Ag diffusion along the coincidence interface of Cu(111) with two sheets of graphene (12 surface cells on 13 of graphene, rotated 16.1°, with graphene strained by -1.5% and -1.5%) was studied in RPBE+D4 (remark: the same calculation in r2SCAN missed its lab check; an idealized interface; its electronic state is unsure; its dispersion energy is unsure), where its activation energy in the easiest direction minus the bulk's equals -0.53 eV and its activation energy in the easiest direction minus the bulk's, plus the segregation energy equals -1.18 eV.

Si diffusion along the coincidence interface of Cu(111) with Si-terminated 3C-SiC(111) (lattices matched 13:9 by surface cells, in-plane rotation 13.9°, SiC lattice strained to fit by -1.4% and -1.4%) was studied in PBEsol (remark: the same calculation in r2SCAN missed its lab check; an idealized interface; may depend on the cell's width), where its activation energy in the easiest direction minus the bulk's equals 0.21 eV and its activation energy in the easiest direction minus the bulk's, plus the segregation energy equals -0.04 eV.

F diffusion along the coincidence interface of Cu(111) with N-terminated WC-type TaN(0001) (matched at 4:3 surface cells, rotated by 30°, TaN strained by -0.6% and -0.6%) was studied in RPBE (remark: the same calculation in r2SCAN missed its lab check; an idealized interface; some host atoms leave their sites in the lowest form), where its activation energy in the easiest direction minus the bulk's equals -0.33 eV and its activation energy in the easiest direction minus the bulk's, plus the segregation energy equals -1.01 eV.

O diffusion along the Σ17 (530)[001] symmetric tilt grain boundary in bcc Mo was studied in RPBE (remark: the same calculation in r2SCAN missed its lab check; the path in the bulk is nearly flat, and its top is unsure), where its activation energy in the easiest direction minus the bulk's equals 0.87 eV and its activation energy in the easiest direction minus the bulk's, plus the segregation energy equals -1.22 eV.

Within r2SCAN, Zr grain-boundary diffusion in fcc Al along the Σ5 (210)[001] symmetric tilt boundary (remark: this method missed its lab check; may depend on the cell's width) is found to have an activation energy in the easiest direction minus the bulk's of -0.34 eV and an activation energy in the easiest direction minus the bulk's, plus the segregation energy of -0.94 eV.

Within r2SCAN, in-plane Ru diffusion at the Ir(111)/TiN(111) coincidence interface (Ti-terminated TiN) (lattices matched 16:13 by surface cells, in-plane rotation 13.9°, TiN lattice strained to fit by 0.8% and 0.8%) (remark: this method missed its lab check; an idealized interface; metastable, as the host can rebuild around the defect; not relaxed in its magnetic state) is found to have an activation energy in the easiest direction minus the bulk's of -0.35 eV and an activation energy in the easiest direction minus the bulk's, plus the segregation energy of -0.31 eV.